Calculations on MnTiGeO₅ (Pnma) with r²SCAN+U (remark: without LO-TO splitting) yield a highest zone-center phonon frequency of 913 cm⁻¹.
Calculations on indium(III) iodide (Fddd) with r²SCAN yield a lattice thermal conductivity along a at 300 K by the Boltzmann equation in r2SCAN of 0.46 W/(m K), a lattice thermal conductivity along b at 300 K by the Boltzmann equation in r2SCAN of 0.71 W/(m K), a lattice thermal conductivity along c at 300 K by the Boltzmann equation in r2SCAN of 0.77 W/(m K), a free path beyond which half of the heat is carried at 300 K by the Boltzmann equation in r2SCAN of 16.6 nm, a mean lattice thermal conductivity with one isotope of each element at 300 K by the Boltzmann equation in r2SCAN of 0.65 W/(m K) and a share of the heat-carrying phonons' scattering that is by four-phonon collisions at 300 K by the Boltzmann equation in r2SCAN of 11.2 %.
Calculations on ordered CsRb₀.₅K₀.₅HfMoN₄ (P2₁) with HSE06 yield a calculated least direct gap of 2.87 eV and a density of 5.33 g/cm³.
With r²SCAN+rVV10, we obtain for MgAl₂Te₄ (010) (Amm2) a surface energy of 0.37 J/m².